DFT results

Formula; Space group; Case; Method; Result
orthorhombic AlCuRuNb; #47; +1.6% biaxial strain parallel to (001); DFT-PBEsol; "DOS within ~0.2 eV of E_F 0.535 states/eV per atom; mean magnitude of the group velocity on the Fermi surface 4.888 10⁵ m/s; energy relative to the unstrained structure 8.386 meV/atom"
rhombohedral Ru₄Ge₃Pb; #146; -; PET-MAD-S 1.6+D3(BJ) (machine-learned potential); C44 68.19 GPa